DFT results

[r2SCAN+rVV10 shifted to the HSE06 gap] Cl8CsLaZn2 (R-3, rhombohedral): onset of direct absorption at 1 per μm = 5.41 eV, calculated onset above band gap = 0.15 eV, onset of direct absorption at 10 per μm = 6.44 eV, direct absorption at 589 nm = 0.00 per μm, efficiency of an ideal solar cell 0.5 μm thick by direct absorption = 0.0 %